Simulation summary

[r2SCAN+rVV10] regular Al–O bond near the a-Al2O3/monolayer WSe2 interface, 1.8 Å into the amorphous Al2O3 from interface 1, total charge 0, reaction: among the atoms of Al-O + HF, a step that breaks Al-O and O-H and forms Al-F and O-H (remark: one path at one site in one model; a more direct path may be much lower; may include a change elsewhere in the stack; the top is that of the reactants' approach, before the bond breaks; only H's modes are counted, with one too many at the saddle; not checked against measurements): zero-point energy correction to the forward activation energy, with hydrogen = 0.008 eV, ZPE correction to the forward barrier (D) = 0.005 eV, change in reverse barrier height due to zero-point energy, H case = 0.015 eV, change in reverse barrier height due to zero-point energy, D case = 0.011 eV, ZPE correction to the reaction energy (H) = -0.008 eV, ZPE(final state) − ZPE(initial state), D isotope = -0.005 eV
[r2SCAN+rVV10] an O vacancy near the interface of amorphous SiO2 on monolayer MoS2, 8.0 Å into the amorphous SiO2 from interface 1, total charge 0, reaction: Si-Si + H2O → Si-OH + H-Si (remark: one path at one site in one model; may include a change elsewhere in the stack; only H's modes are counted, with one too many at the saddle; not checked against measurements): zero-point energy correction to the forward activation energy, with hydrogen = -0.056 eV, ZPE correction to the forward barrier (D) = -0.039 eV, change in reverse barrier height due to zero-point energy, H case = 0.014 eV, change in reverse barrier height due to zero-point energy, D case = 0.010 eV, ZPE correction to the reaction energy (H) = -0.069 eV, ZPE(final state) − ZPE(initial state), D isotope = -0.049 eV
[r²SCAN] an O vacancy near the interface of nitrided SiO2 on the polar faces of 4H-SiC, 0.6 Å into the amorphous SiO2 from interface 2, the C face, (000-1), of 4H-SiC against nitrided SiO2, total charge 0, reaction: Si-C + H2O → Si-OH + H-C (remark: one path at one site in one model; an end point may not be fully relaxed; may include a change elsewhere in the stack; the path dips below its start; only H's modes are counted; not checked against measurements): zero-point energy correction to the forward activation energy, with hydrogen = -0.045 eV, ZPE correction to the forward barrier (D) = -0.032 eV, change in reverse barrier height due to zero-point energy, H case = -0.024 eV, change in reverse barrier height due to zero-point energy, D case = -0.017 eV, ZPE correction to the reaction energy (H) = -0.022 eV, ZPE(final state) − ZPE(initial state), D isotope = -0.016 eV
[r²SCAN] oxygen vacancy near the a-Hf0.5Zr0.5O2/a-SiO2 interface, 1.3 Å into the amorphous Hf0.5Zr0.5O2 from interface 2, total charge +1, reaction: H in the O vacancy → the vacancy + H on a nearby anion (remark: one path at one site in one model; only H's modes are counted, with one too many at the saddle; not checked against measurements): zero-point energy correction to the forward activation energy, with hydrogen = 0.048 eV, ZPE correction to the forward barrier (D) = 0.034 eV, change in reverse barrier height due to zero-point energy, H case = -0.044 eV, change in reverse barrier height due to zero-point energy, D case = -0.031 eV, ZPE correction to the reaction energy (H) = 0.092 eV, ZPE(final state) − ZPE(initial state), D isotope = 0.065 eV
[r²SCAN] regular O atom near the interface of SiO2 on Si0.5Ge0.5(001) strained to Si, 0.5 Å into the amorphous SiO2 from interface 1, total charge +1, reaction: H in a bond of the channel → H on the interface's O (remark: one path at one site in one model; the reactants have a lower arrangement; only H's modes are counted; not checked against measurements): zero-point energy correction to the forward activation energy, with hydrogen = -0.073 eV, ZPE correction to the forward barrier (D) = -0.052 eV, change in reverse barrier height due to zero-point energy, H case = -0.179 eV, change in reverse barrier height due to zero-point energy, D case = -0.127 eV, ZPE correction to the reaction energy (H) = 0.106 eV, ZPE(final state) − ZPE(initial state), D isotope = 0.075 eV
[r²SCAN] an O vacancy near the interface of amorphous SiO2 on rutile SnO2(101), 1.9 Å into the rutile SnO2 from interface 1, total charge +1, reaction: H in the O vacancy → the vacancy + H on a nearby anion (remark: one path at one site in one model; a route with other bond changes is lower; only H's modes are counted; not checked against measurements): zero-point energy correction to the forward activation energy, with hydrogen = -0.048 eV, ZPE correction to the forward barrier (D) = -0.034 eV, change in reverse barrier height due to zero-point energy, H case = -0.189 eV, change in reverse barrier height due to zero-point energy, D case = -0.133 eV, ZPE correction to the reaction energy (H) = 0.140 eV, ZPE(final state) − ZPE(initial state), D isotope = 0.099 eV
[r²SCAN] a Ge dangling bond (backed by three Ge) near the interface of GeO2 on Ge(111), 0.9 Å into the Ge from interface 2, total charge 0, reaction: Ge• + H2 → Ge-H + H (remark: one path at one site in one model; the released atom ends up bonded, not free; only H's modes are counted; not checked against measurements): zero-point energy correction to the forward activation energy, with hydrogen = -0.148 eV, ZPE correction to the forward barrier (D) = -0.105 eV, change in reverse barrier height due to zero-point energy, H case = -0.194 eV, change in reverse barrier height due to zero-point energy, D case = -0.137 eV, ZPE correction to the reaction energy (H) = 0.046 eV, ZPE(final state) − ZPE(initial state), D isotope = 0.032 eV
[r²SCAN] O vacancy near the interface of a SiO2 layer on the polar faces of GaN, 6.1 Å into the amorphous SiO2 from interface 1, the Ga face, (0001), of GaN against SiO2, total charge 0, reaction: Si-Si + a free H atom → Si• + H-Si, or a bridge of H (remark: one path at one site in one model; the start was held apart, and is no minimum; a doubtful saddle; no saddle lies above both ends; only H's modes are counted; not checked against measurements): zero-point energy correction to the forward activation energy, with hydrogen = 0.000 eV, ZPE correction to the forward barrier (D) = 0.000 eV, change in reverse barrier height due to zero-point energy, H case = -0.200 eV, change in reverse barrier height due to zero-point energy, D case = -0.141 eV, ZPE correction to the reaction energy (H) = 0.200 eV, ZPE(final state) − ZPE(initial state), D isotope = 0.141 eV
[r²SCAN] Si dangling bond with mixed back-bonding (two O, one Si) near SiO2-covered Si(111), 1.4 Å into the amorphous SiO2 from interface 1, total charge 0, reaction: Si• + HF → Si-F + H (remark: one path at one site in one model; the released atom ends up bonded, not free; only H's modes are counted, with one too many at the saddle; not checked against measurements): zero-point energy correction to the forward activation energy, with hydrogen = -0.005 eV, ZPE correction to the forward barrier (D) = -0.003 eV, change in reverse barrier height due to zero-point energy, H case = -0.019 eV, change in reverse barrier height due to zero-point energy, D case = -0.014 eV, ZPE correction to the reaction energy (H) = 0.015 eV, ZPE(final state) − ZPE(initial state), D isotope = 0.010 eV
[r²SCAN] threefold-coordinated Ga atom with one dangling bond and three N neighbours, near the interface between SiO2 and the polar faces of Al0.25Ga0.75N, 0.6 Å into the Al0.25Ga0.75N from interface 1, the metal face, (0001), of Al0.25Ga0.75N against SiO2, total charge 0, reaction: among the atoms of Ga• + H2O, a step that breaks Ga-O and O-H and forms Al-O, Ga-H, Ga-O and Ga-O (remark: one path at one site in one model; a more direct path may be much lower; may include a change elsewhere in the stack; the reactants have a lower arrangement; the products have a lower arrangement; only H's modes are counted, with one too many at the saddle; not checked against measurements): zero-point energy correction to the forward activation energy, with hydrogen = -0.218 eV, ZPE correction to the forward barrier (D) = -0.155 eV, change in reverse barrier height due to zero-point energy, H case = -0.011 eV, change in reverse barrier height due to zero-point energy, D case = -0.007 eV, ZPE correction to the reaction energy (H) = -0.208 eV, ZPE(final state) − ZPE(initial state), D isotope = -0.147 eV
[r²SCAN] Si DB backed by three O atoms near the Si0.75Ge0.25(110)/SiO2 interface, Si0.75Ge0.25 strained to Si, 4.3 Å into the amorphous SiO2 from interface 2, total charge 0, reaction: Si-H + HCl → Si-Cl + H2 (remark: one path at one site in one model; the reactants have a lower arrangement; only H's modes are counted; not checked against measurements): zero-point energy correction to the forward activation energy, with hydrogen = -0.078 eV, ZPE correction to the forward barrier (D) = -0.055 eV, change in reverse barrier height due to zero-point energy, H case = 0.020 eV, change in reverse barrier height due to zero-point energy, D case = 0.014 eV, ZPE correction to the reaction energy (H) = -0.098 eV, ZPE(final state) − ZPE(initial state), D isotope = -0.070 eV
[r²SCAN] oxygen vacancy near the a-ZrO2/a-Al2O3 interface, 0.9 Å into the amorphous Al2O3 from interface 1, total charge 0, reaction: the O vacancy + H2 → 2 H on its cations (remark: one path at one site in one model; only H's modes are counted; not checked against measurements): zero-point energy correction to the forward activation energy, with hydrogen = -0.043 eV, ZPE correction to the forward barrier (D) = -0.030 eV, change in reverse barrier height due to zero-point energy, H case = -0.019 eV, change in reverse barrier height due to zero-point energy, D case = -0.014 eV, ZPE correction to the reaction energy (H) = -0.023 eV, ZPE(final state) − ZPE(initial state), D isotope = -0.017 eV
[r²SCAN] regular Si–O bond in the interfacial region of HfO2 on Si(001), 0.4 Å into the Si from interface 1, the upper (001) face of Si against HfO2, total charge 0, reaction: Si-O + H2 → Si-H + H-O (remark: one path at one site in one model; only H's modes are counted; not checked against measurements): zero-point energy correction to the forward activation energy, with hydrogen = 0.027 eV, ZPE correction to the forward barrier (D) = 0.019 eV, change in reverse barrier height due to zero-point energy, H case = -0.098 eV, change in reverse barrier height due to zero-point energy, D case = -0.069 eV, ZPE correction to the reaction energy (H) = 0.124 eV, ZPE(final state) − ZPE(initial state), D isotope = 0.088 eV
[r²SCAN] threefold-coordinated Ga with a dangling bond, bonded to two Sb and one O, near the interface of Al2O3 on the Ga-terminated GaSb(001) surface, 0.2 Å into the GaSb from interface 1, the upper cation-terminated (001) face of GaSb against Al2O3, total charge +1, reaction: Ga-H + H on an anion → bare Ga + H2 (remark: one path at one site in one model; the reactants have a lower arrangement; only H's modes are counted, with one too many at the saddle; not checked against measurements): zero-point energy correction to the forward activation energy, with hydrogen = -0.107 eV, ZPE correction to the forward barrier (D) = -0.076 eV, change in reverse barrier height due to zero-point energy, H case = -0.019 eV, change in reverse barrier height due to zero-point energy, D case = -0.013 eV, ZPE correction to the reaction energy (H) = -0.089 eV, ZPE(final state) − ZPE(initial state), D isotope = -0.063 eV
[r²SCAN] threefold-coordinated N with a dangling bond (bonded to three Ga) near the Al2O3/GaN(0001) interface, 1.0 Å into the GaN from interface 2, the N face, (000-1), of GaN against Al2O3, total charge 0, reaction: N-H + H′2 → N-H′ + HH′ (remark: one path at one site in one model; only H's modes are counted; not checked against measurements): zero-point energy correction to the forward activation energy, with hydrogen = -0.135 eV, ZPE correction to the forward barrier (D) = -0.096 eV, change in reverse barrier height due to zero-point energy, H case = -0.136 eV, change in reverse barrier height due to zero-point energy, D case = -0.096 eV, ZPE correction to the reaction energy (H) = 0.000 eV, ZPE(final state) − ZPE(initial state), D isotope = 0.000 eV
[r²SCAN] As dangling bond (back-bonds to one As, one Ga and one In) near Al2O3 on In0.5Ga0.5As(001) with an As-terminated surface, 1.3 Å into the In0.5Ga0.5As from interface 1, the upper As-terminated (001) face of In0.5Ga0.5As against Al2O3, total charge -1, reaction: As-H → bare As + H in a nearby bond (remark: one path at one site in one model; the bonds that change differ from those named; an end point may not be fully relaxed; may include a change elsewhere in the stack; more than one step, with one saddle converged; the path dips below its end; only H's modes are counted; not checked against measurements): zero-point energy correction to the forward activation energy, with hydrogen = -0.033 eV, ZPE correction to the forward barrier (D) = -0.024 eV, change in reverse barrier height due to zero-point energy, H case = -0.024 eV, change in reverse barrier height due to zero-point energy, D case = -0.017 eV, ZPE correction to the reaction energy (H) = -0.010 eV, ZPE(final state) − ZPE(initial state), D isotope = -0.007 eV
[r2SCAN+rVV10] intact Al-Sn bond near the interface of a-Al2O3 on SnO(001), 0.7 Å into the SnO from interface 1, total charge 0, reaction: Al-Sn + HF → Al-F + H-Sn (remark: one path at one site in one model; may include a change elsewhere in the stack; more than one step, with one saddle converged; the end differs between HSE06 and r2SCAN; only H's modes are counted, with one too many at the saddle; not checked against measurements): zero-point energy correction to the forward activation energy, with hydrogen = -0.118 eV, ZPE correction to the forward barrier (D) = -0.083 eV, change in reverse barrier height due to zero-point energy, H case = -0.026 eV, change in reverse barrier height due to zero-point energy, D case = -0.018 eV, ZPE correction to the reaction energy (H) = -0.092 eV, ZPE(final state) − ZPE(initial state), D isotope = -0.065 eV